{"formula": "Li1 Na1 Sc2 Te4", "sg": "P-3m1", "xc": "DD-r²SCANH with spin-orbit coupling", "DD-r²SCANH direct–fundamental gap difference Eg,dir − Eg [eV]": 0.70}
{"formula": "Cs2 F1 H5 Rb1 Y1", "sg": "I4mm", "case": "(100) surface plane", "xc": "r²SCAN", "γ_surf [J/m²]": 0.24}
{"formula": "Sr6RhCu5As6", "sg": "P-62m", "xc": "HSE", "formation energy from the elements [eV per atom]": -0.92}
{"formula": "Pt2 W1", "sg": "Cmcm", "xc": "r²SCAN", "net magnetic moment μ [Bohr magnetons per atom]": 0.00}
{"formula": "Ge1 O3 Tl2", "sg": "P63/m", "xc": "r²SCAN", "mean atomic volume [Å3/atom]": 21.6}
{"formula": "silver orthosilicate", "sg": "P42/n", "case": "(101) surface plane", "xc": "r²SCAN", "γ_surf [J/m²]": 0.62}
{"formula": "Bi3 La2 Pt5", "sg": "Ibam", "xc": "r²SCAN", "mean atomic volume [Å3/atom]": 23.9}
{"formula": "Cd4 Mg10 Sn1 Te16", "sg": "Imm2", "xc": "r²SCAN+rVV10", "formation energy from the elements [eV per atom]": -0.79}